## Ge6SnTe8 (R-3), sheet, 1 layer
HSEsol results
calculated band gap: 0.41 eV

## NbVW<sub>2</sub> (F-43m, #216), iron-on-tungsten substitution (next to 4 V and 4 W), Fe doping level: 6.25%
HSE12 results
D(E) averaged from about 0.4 eV below to about 0.4 eV above E<sub>F</sub>: 0.594 states/eV per atom

## stannite Cu<sub>2</sub>HgSnSe<sub>4</sub>
r2SCANh results
calculated energy gap between occupied and unoccupied states: 0.127 eV

## zinc(II) selenide (ZnSe) (R3m, #160), (11-20) slab, 10.0 Å thick film
HISS results
remark: doubtful: it includes the strain energy of another functional's geometry
surface energy: 0.40 J m⁻²
lab value: ZnSe (F-43m): surface energy = 0.6 J/m² ((110) face, fracture energy, fracture experiments)